First-principles data

## Al$_{3}$AgSb$_{2}$Te$_{2}$ (P$\bar{4}$m2)
PET-MAD-S 1.6 (machine-learned potential) results
C$_{44}$: 28.08 GPa
Poisson's ratio from the Hill-averaged bulk and shear moduli: 0.305
speed of sound (longitudinal, polycrystalline): 4.007 km s⁻¹
isotropic aggregate V$_{S}$: 2.123 km s⁻¹
Debye temperature from elastic constants: 226.9 K

## TeS$_{2}$ (tellurium disulfide) (R$\bar{3}$m), -3% equibiaxial strain in (0001)
HSE06+D3 results
remark: without LO-TO splitting
highest-frequency Γ mode without LO–TO splitting: 335 cm^-1